Task: estimate the hybrid DFT (HSE06) result for tetragonal Sc₇TaAg₄Zn₄ (I4/mmm) (intermediate defect pair) (remark: doubtful: it includes the strain energy of another functional's geometry).
Answer: energy change ΔE on forming the pair from isolated defects -0.291 eV

Q: What does r2SCAN+rVV10 give for a (110) slab of tetragonal Ni₃InAl₂ (P4/mmm) (film 8.3 angstroms in thickness)?
A: The work function φ is 4.73 eV.